Calculated properties

| Crystal | Space group | Case | Method | Remark | Surface energy [J/m²] |
|---|---|---|---|---|---|
| GeSi₉C₁₀ (101̄3) | P3m1 | - | r²SCAN | may be polar | 3.59 |
| BC₂N (112̄0) | R3m | - | r²SCAN | - | 4.31 |
| VTl₃Se₄ (221) | I4̄3m | - | r²SCAN | perhaps lowered by a distortion | 0.21 |
| LiAl2VN4 | Pmn21 | (230) surface | r²SCAN | - | 1.84 |
| AuAg₂Ge₂Si₃P₆ (203̄) | Cm | - | r²SCAN | may be polar | 1.01 |
| IrTaSi (331) | F4̄3m | - | r2SCAN+rVV10 | may be polar | 3.00 |
| MgYBa₂Sb₃ (101̄3) | P6₃/mmc | - | r²SCAN | may be polar | 0.69 |
| AgHf₃ (311) | Pm3̄m | - | r²SCAN | - | 1.91 |
| Cd₄Te₃S (112̄3) | R3m | - | r²SCAN | - | 0.34 |
| MgBa₂AsP (021) | Cmc2₁ | - | r2SCAN+rVV10 | may be polar | 0.78 |
| ZnAg₄Ba (112̄1) | P6̄m2 | - | r²SCAN | - | 0.71 |
| ZrScN₂ (001) | P4/mmm | - | r²SCAN | - | 1.56 |